Formula  Symmetry  Theory  Net magnetic moment [μB per atom]
K2Na4BaSr2O6  P-3m1  r²SCAN+rVV10  0.0
Tl8Mo3O20(SeO4)  P1  r²SCAN  0.0
RbPd3GeSi  Ima2  r²SCAN  0.0
Pd3Hg7  P21/m  r²SCAN  0.0